Calculated properties

- monoclinic HfO2 (space group P21/c), In on Hf's site next to a vacancy of O, on the O site with 3 Hf neighbours at a mean 2.08 Å, net spin 0 μB at charge +1 and 1 μB at charge 0: DD-r²SCAN (remark: one charge is never the lowest (negative U)) (+1/0) donor level above the valence band 4.23 eV, donor ionization energy (+1/0) 2.35 eV
- layered hexagonal (held flat) AlN with B on 4.17% of the cation sites, clamped to the wurtzite phase's (0001) plane at 0% biaxial strain, one quasi-random Al46B2N48 cell: r2SCAN meta-GGA (remark: not checked against measurements) total energy difference with respect to the wurtzite-phase film 428.8 meV per formula unit
- zinc-blende Ge0.5Si0.5, Cu dopant on a Si site (CuSi): HSE06 hybrid DFT (remark: less sure for a partly filled d or f shell; a charge may not be stable; a lower state may be missing; this method missed its lab check) (-1/-2) double acceptor level above the valence band 0.92 eV, (-1/-2) double acceptor level below the conduction band 0.17 eV
- substitutional F on the O site in amorphous Ga-Zn-O (Ga:Zn = 5:1), O site originally coordinated by three Ga at 1.83, 1.86 and 1.93 Å, Fermi level at the CBM, relative to ½F2 and ½O2: HSE06 hybrid DFT (remark: a learned potential made the glass; not checked against measurements; one site in one model; the ion has left its site, so it's more like an interstitial near a neutral vacancy) energy required to form the defect in charge state -1 0.97 eV
- SiH3Cl adsorbed on Si-terminated CoSi2(111) precovered with 16.1 Si per nm², 1.12 nm² cell: optB88-vdW//rev-vdW-DF2 (remark: the same calculation in rev-vdW-DF2 missed its lab check on clean surfaces) E_ad (negative = bound) -0.33 eV, change in adsorbate binding energy from the clean surface (positive = weakened, negative = strengthened) 0.03 eV
- superlattice of alternating (110) layers of rock-salt SrO and BaO, 3 and 1 cation planes in turn, stress-free, space group Pmmm, pseudocubic axes a ≤ b: PBEsol on r²SCAN+rVV10 geometries (remark: this method missed its lab check) ε_∞,aa 3.98, b-axis optical permittivity 3.98, ε^∞_cc 4.00
- bare W(110), reaction Mo(cht)(CO)3 → C10H7MoO3* + H* (by C-H scission; Mo(cht)(CO)3 = tricarbonyl(cycloheptatriene)molybdenum) at a full inhibitor layer of acetylacetone (enol) (bound by Hacac → C5H7O2* + ½ H2; 2.7 per nm²), 1.48 nm² cell, gas at 10 Pa: transition-state theory on optB88-vdW//r²SCAN+rVV10 (remark: not checked against measurements; a product has no bond to the surface, and might desorb; with estimated vibrations) lg(r_net / s⁻¹) per site, competing pathways excluded, T = 150 °C -29.4, lg(r_net / s⁻¹) per site, competing pathways excluded, T = 250 °C -24.7, lg(r_net / s⁻¹) per site, competing pathways excluded, T = 350 °C -21.5
- vacancy on the Rh sublattice at the Si-terminated (011) surface of MnP-type RhSi, non-reconstructed surface, lowest-γ termination: r2SCAN meta-GGA (remark: this method missed its lab check on pure metals' adatoms; a lower path may exist) migration barrier along [100] 2.02 eV, ΔE_f + ΔE_m for diffusive transport along [100], stoichiometric crystal at 300 °C 3.42 eV, activation energy for migration across [100] 2.15 eV, diffusion activation energy Q = E_f + E_m across [100], stoichiometric crystal at 300 °C 3.56 eV
- gas-phase ligand exchange Cu(Me-amd) + BH3 → CuH + BH2N(C(CH3)(NCH3))(CH3), Me-amd: N,N'-dimethylacetamidinate: ωB97M-V//ωB97X-D3(BJ) ratio of the Eckart tunneling-corrected to the uncorrected rate constant for the highest TS at 100 °C 1, ratio of the Eckart tunneling-corrected to the uncorrected rate constant for the highest TS at 200 °C 1, ratio of the Eckart tunneling-corrected to the uncorrected rate constant for the highest TS at 300 °C 1, ratio of the Eckart tunneling-corrected to the uncorrected rate constant for the highest TS at 400 °C 1
- NiCp2 adsorbed on Si(100)-(2×1), with one OH and one H on each dimer, and every OH on the same side of the row, intact molecule, surface coverage 0.85 nm^-2: r²SCAN+rVV10 (remark: not checked against measurements; at best metastable, as a reacted form is lower in r2SCAN+rVV10) energy of adsorption, negative when adsorption is favorable -0.61 eV
- CsCl-type IrAl(110) with one Al adatom per surface cell, A = 101 Å² per surface cell: LAK + Boltzmann transport (remark: the same calculation in r2SCAN missed its lab check on pure metals; a wider cell would probably scatter more) drift-momentum loss fraction 1 − p on electron scattering (specular = 0) 0.318, ⟨Δρ·d⟩ per surface, average over current directions, thick film 15.51 μΩ cm nm, resistivity size-effect coefficient per surface, Δρ × t, thick-film limit, transport along [001] 5.84 μΩ cm nm, resistivity size-effect coefficient per surface, Δρ × t, thick-film limit, transport along [1-10] 25.46 μΩ cm nm, cross section for diffuse scattering per defect 3.2 Å², increase in ρt over the clean surface, normalized to 1 defect per nm² 1.58 μΩ cm nm
- surface decomposition of TaCl4* to TaCl3* + Cl* on the Si termination of TaSi2(10-12): optB88-vdW//rev-vdW-DF2 (remark: the same calculation in rev-vdW-DF2 missed its lab check; the top lies below the separated reactants or products) E_a from the adsorbed reactant -0.01 eV
- process e⁻ + Sb(CF3)3 → Sb(CF3)2 + CF3⁻ (dissociative attachment, gas phase): ωB97M-V//ωB97X-D3(BJ) (remark: not checked against measurements) 0 K thermochemical threshold energy 0.54 eV
- fluorinated anatase TiO2(001), with 4.7 terminal F per nm², surface Ti atom (bonded to 5 O; 1.6 Å below the surface's top heavy atom; one of 3 alike): r²SCAN ΔSCF on r²SCAN+rVV10 geometries (remark: its lab check passed, but had no case like this; the real surface's full reconstruction is left out; less sure for a transition metal in a compound) titanium 2p3/2 core-electron binding energy shift (ΔCEBE) from the same level in the substrate -0.17 eV, Ti 2p3/2 CLS in the initial-state approximation, relative to the substrate peak -0.53 eV, final-state (screening) contribution to the Ti 2p3/2 binding energy shift from the substrate line 0.36 eV
- atomic Mo adsorbed on Mo(321) precovered with 16.2 Si per nm², 1.11 nm² cell: RPBE//rev-vdW-DF2 (remark: the same calculation in rev-vdW-DF2 missed its lab check on clean surfaces; the surface itself rearranges; the layer rearranges into a higher form than its reference, and a lower one may exist) formation energy relative to the Mo bulk phase -0.05 eV, change in adsorbate binding energy from the clean surface (positive = weakened, negative = strengthened) -0.55 eV
- neutral aqueous hydrolysis of In(OH)2(H2O)–SbH2 (a cluster mimicking InSb) at the In–Sb bond, model with 3 extra explicit waters, bond hydrolysis in pure water: ωB97M-V/C-PCM//B3LYP-D4 (remark: this method missed its lab check; the metal has fewer neighbors than in many solids, so may react far more easily than its film; the metal may hold too few waters; ωB97M-V's barriers on metals are below measured ones) Gibbs free energy barrier at 25 °C (largest rise from the reactants or any preceding minimum) 149.4 kJ mol⁻¹, log10 of the per-bond transition state theory rate in s⁻¹ at 25 °C in pure H2O -13.4
- monoclinic zirconia (space group No. 14), Te dopant on an O site (TeO), on O bonded to 3 Zr at 2.09 Å on average, magnetization 0 μB per cell at charge +2 and 1 μB per cell at charge +1, not the lowest-energy form at charge +1: HSE06 hybrid DFT (remark: it has rearranged away from the named sites; one charge is never the lowest (negative U)) mass-weighted lattice relaxation ΔQ between the +2 and +1 charge states 4.31 amu^½ Å, largest atomic displacement between the +2 and +1 charge states 0.37 Å
- cubic indium oxide, Cu dopant on an In site (CuIn), charge -1, spin 1/2, on the In site with 6 O at a mean 2.19 Å, about C2 symmetry, nucleus: O with 1 Cu at 1.99 Å and 3 In at 2.18 to 2.21 Å, 1.99 Å from the atom with the most spin, mean of 2 alike: HSE06 hybrid DFT ¹⁷O isotropic hyperfine coupling constant -44.8 MHz, b(¹⁷O) in A∥ = a + 2b -11.8 MHz, nuclear quadrupole coupling constant of ¹⁷O 1.70 MHz, asymmetry parameter η 0.41, local spin population from Voronoi analysis 0.066 electrons, spin-up minus spin-down s occupation in the atom's PAW sphere 0.005 electrons
- amorphous SiO2 surface bearing 4.1 OH groups per nm², reaction O-H* + AlMe2(OiPr) → O-AlMe(OiPr)* + CH4 (AlMe2(OiPr) = isopropoxodimethylaluminium) at a full inhibitor layer of (dimethylamino)trimethylsilane (bound by SiMe3(NMe2) + H* → SiC3H9* + C2H7N; 2.8 per nm²), less one molecule per cell,, 1.45 nm² periodic slab, gas held at 10 Pa: transition-state theory on ωB97M-V//r²SCAN+rVV10 (remark: not checked against measurements; an unconfirmed saddle; one patch of a glass that a learned potential made; the slab has a lower form; with estimated vibrations) log10(k/s⁻¹) from the adsorbed state at 250 °C 5.7
- the reaction cyclo[CH2CH2CH2CHCH]* → cyclo[CH2CH2CHCHCH]* + H* on Sc/Si-terminated ScSi(010) (axes c < a < b): r²SCAN+rVV10//rev-vdW-DF2 (remark: not checked against measurements; the program warned about an electronic state) reaction energy E_rxn, non-interacting separate adsorbates -0.24 eV
- Al(CH3CH(CH2)CH3)2* + ScI3* → Al(CH3CH(CH2)CH3)2I* + ScI2* on the Al/Sc-terminated Al3Sc(111) surface: RPBE//rev-vdW-DF2 (remark: close to its periodic image, so may depend on the cell's size) activation barrier with respect to the separately adsorbed reactants 1.55 eV
- neutral complex [Co(HO2)(H2O2)(O2)(H2O)3] in water, octahedral, quintet, ligand bound by 2 O and 1 OH, protonated at O ×2 and coordinated O; ligand, in any protonation state: peroxide: ωB97M-V/SMD//B3LYP-D4 with no outer waters (remark: a ligand is largely a radical, so the oxidation state is only formal) unpaired spin population on the Co atom 2.76
- polar orthorhombic (Pca21) Hf0.5Zr0.5O2 with Sc on 6.25% of the cation sites and Ta on 6.25% of the cation sites, stress-free, one quasi-random Hf14Zr14Sc2Ta2O64 cell: r²SCAN+rVV10 V per cation 33.26 Å³, mean polar shift of the anions from ideal fluorite positions 0.286 Å
- cleavage of adsorbed CH3C(CH2)CH2 into a surface-bound trimethylenemethane ligand and one hydrogen adatom on Cu(111), tmm: trimethylenemethane: non-spin-polarized r²SCAN+rVV10//rev-vdW-DF2 (remark: the same calculation in rev-vdW-DF2 missed its lab check; these minima needn't be the lowest) ΔE‡_fwd relative to the local minimum adjoining the TS on the reactant side 0.956 eV, E_TS − E(local minimum just after the TS) 0.491 eV